Computed values

r²SCAN+rVV10 gives KTl<sub>2</sub>InBr<sub>4</sub> (space group P2/m, no. 10) an average Bader volume per K atom of 21.7 Å³, an average Bader volume per Tl atom of 33.1 Å³, an average Bader volume per In atom of 31.6 Å³ and an average Bader volume per Br atom of 41.2 Å³.
r²SCAN+rVV10 gives EuIn<sub>2</sub>Se<sub>2</sub>S<sub>2</sub> (space group Cccm, no. 66) a mean atomic volume of 26 Å³ per atom.